WP4 (space group C2/c) by PBEsol -> bulk modulus 154 GPa